First-principles data

According to r²SCAN+rVV10, As3Ba2FMn3 [R-3m, #166] has a magnetic moment per atom of 0.00 μB per atom. At the r2SCAN level, KCr5Te4Se4 [C2/m] shows a magnetic moment per atom of 1.07 μB per atom.